crystal, space group, system, experiment, theory, remark, CBM effective mass [m0]
rock-salt SrTe, Fm-3m, -, -, PBEsol, -, 0.33
tetragonal platinum monosulfide, -, "[001] axis strained by -2.25%, remaining dimensions unchanged", -, PBE, -, 1.08
InAlO3, "R3m, #160", -, -, WC, -, 0.26
ZnCS3, "R-3c, #167", -, -, RPBE, -, 0.42
La2Se2S, "P-3m1, #164", -, -, AM05, -, 0.55
rutile stannic oxide, -, "+2.25% biaxial strain in (001), no Poisson relaxation", unstrained SnO2 (P42/mnm): electron mass = 0.3 m_e (density-of-states), PBE, doubtful: the gap is so narrow that the bands may be inverted, 0.14
AgGaS2, I-42d, on the lattice of AgGaSe2, -, PBEsol, -, 0.10
tetragonal lithium indate, -, -, -, PBE, -, 0.29